| Compound | Case | Method | Remark | Result |
|---|---|---|---|---|
| clean α-Al2O3(0001) | surface Al atom (bonded to 3 O, and to Cl of the adsorbate; 0.4 Å above the adsorbate-free surface's top heavy atom; one of 3 alike) beside intact adsorbed ZrCl4, areal coverage of 0.73 per square nanometer | r2SCAN ΔSCF on r2SCAN+rVV10 geometries | its lab check passed, but had no case like this; its calibration, in a metal, may not carry over | Al 2p3/2 core-electron binding energy (CEBE) from the adsorbate-free substrate's vacuum level on a scale anchored to one measured line 79.10 eV |
| bare NiAl(110) surface | surface Al atom (bonded to 6 Ni and 4 Al, and to W of the adsorbate; 0.1 Å above the adsorbate-free surface's top heavy atom) beside reacted W(CO)6 (split into C5O5W (on Al and Ni) and CO (on Ni)), areal coverage of 1.08 per square nanometer | PBEsol ΔSCF on r2SCAN+rVV10 geometries | its lab check passed, but had no case like this; its calibration, in a metal, may not carry over; other products may be lower | Al 2p3/2 core-level binding energy relative to E_F (calibrated against one experimental peak) 72.46 eV |
| bare RuAl(110) surface | surface Al atom (bonded to 6 Ru and 4 Al, and to Mg of the adsorbate; 0.1 Å below the adsorbate-free surface's top heavy atom) beside reacted MgCp2 (split into C5H5Mg (on Al and Ru) and C5H5 (on Ru)), areal coverage of 1.00 per square nanometer | r2SCAN ΔSCF on r2SCAN+rVV10 geometries | its lab check passed, but had no case like this; its calibration, in a metal, may not carry over; other products may be lower | Al 2p3/2 core-level binding energy relative to E_F (calibrated against one experimental peak) 71.67 eV |